Computed values

Crystal  System  Method  Remark  Solution energy per barium atom from rock-salt BaO, releasing monoclinic HfO2 [eV per Ba]  Change in the vacuum-level step ΔE_vac due to doping (high-E_vac minus low-E_vac surface, labeled before doping) [eV]
unsupported (100) nanosheet comprising 6 cationic layers of orthorhombic Pca21-Hf0.5Zr0.5O2  polar axis c, Hf and Zr in alternate planes, 1×2 cell, bare, doped with 1 Ba for Hf and 1 O vacancy per 51 Å² cell, dopants in the outermost cation layer at the face with the lower vacuum level before doping  r2SCAN on r2SCAN+rVV10 geometries  not checked against measurements  -1.196  1.86